r²SCAN+rVV10 run on C₁₆H₁₈O₃ (P2₁, No. 4) finished: elastic constant C11 = 22.7 GPa, elastic constant C12 = 11.4 GPa, elastic constant C13 = 13.9 GPa, elastic constant C22 = 21.5 GPa, elastic constant C23 = 8.8 GPa, elastic constant C33 = 24.9 GPa
r²SCAN+rVV10 run on C₁₀H₂₀CdN₁₀O₁₀ (P1̄, No. 2) finished: elastic constant C24 = 0.6 GPa, elastic constant C25 = -2.2 GPa, elastic constant C26 = -7.0 GPa, elastic constant C34 = -0.1 GPa, elastic constant C35 = -1.0 GPa, elastic constant C36 = -4.5 GPa
r2SCAN run on Au₆Zn₈Sn (R3̄, No. 148) finished: elastic constant C11 = 138 GPa, elastic constant C12 = 91.4 GPa, elastic constant C13 = 82.6 GPa, elastic constant C33 = 151 GPa, elastic constant C44 = 22.4 GPa, elastic constant C14 = -0.4 GPa
r²SCAN+rVV10 run on Ba₃BiTe (P2₁/m, No. 11) finished: elastic constant C44 = 4.1 GPa, elastic constant C55 = 7.8 GPa, elastic constant C66 = 23.6 GPa, elastic constant C15 = 1.8 GPa, elastic constant C25 = -1.0 GPa, elastic constant C35 = 1.9 GPa
r²SCAN+rVV10 run on CH8N4O4S (P-1) finished: elastic constant C44 = 7.3 GPa, elastic constant C55 = 7.2 GPa, elastic constant C66 = 26.9 GPa, elastic constant C14 = -1.2 GPa, elastic constant C15 = -0.5 GPa, elastic constant C16 = -0.9 GPa
r²SCAN+U run on monoclinic Sr₂CoWO₆ finished: elastic constant C11 = 242 GPa, elastic constant C12 = 95.4 GPa, elastic constant C13 = 124 GPa, elastic constant C22 = 235 GPa, elastic constant C23 = 102 GPa, elastic constant C33 = 222 GPa
r2SCAN run on MgB₂S₄O₁₆ (C2/c, No. 15) finished: elastic constant C11 = 99.2 GPa, elastic constant C12 = 21.1 GPa, elastic constant C13 = 18.6 GPa, elastic constant C22 = 58.9 GPa, elastic constant C23 = 19.9 GPa, elastic constant C33 = 55.2 GPa
r2SCAN run on Ca2La3N4 (C2/m) finished: elastic constant C44 = 45.8 GPa, elastic constant C55 = 42.7 GPa, elastic constant C66 = 47.6 GPa, elastic constant C15 = 3.1 GPa, elastic constant C25 = -2.1 GPa, elastic constant C35 = -13.9 GPa
r2SCAN run on SrRhZn₁₁ (C2/m, No. 12) finished: elastic constant C46 = 0.8 GPa
r2SCAN run on BaLa₂MgO₅ (Immm, No. 71) finished: elastic constant C11 = 218 GPa, elastic constant C12 = 53.0 GPa, elastic constant C13 = 89.2 GPa, elastic constant C22 = 219 GPa, elastic constant C23 = 59.1 GPa, elastic constant C33 = 207 GPa
r2SCAN run on Ti₂CuGa₂ (P4/mbm, No. 127) finished: elastic constant C11 = 216 GPa, elastic constant C12 = 96.3 GPa, elastic constant C13 = 87.0 GPa, elastic constant C33 = 206 GPa, elastic constant C44 = 114 GPa, elastic constant C66 = 93.4 GPa
r²SCAN+U+rVV10 run on CoW₂Cl₁₀ (Cc, No. 9) finished: elastic constant C44 = 5.6 GPa, elastic constant C55 = 5.9 GPa, elastic constant C66 = 11.2 GPa, elastic constant C15 = -0.6 GPa, elastic constant C25 = 1.1 GPa, elastic constant C35 = 0.8 GPa